Simulation summary

* protonolysis reaction MoF₆ + CH₃CH(CH₃)OH → Mo(CH₃CH(CH₃)O)F₅ + HF in the gas phase: PBE0-D3(BJ)//ωB97X-D3(BJ) (remark: the same calculation in ωB97M-V missed its lab check on activation energies) enthalpy of activation at 298 K (singlet pathway, from separated reactants) 35.9 kJ mol⁻¹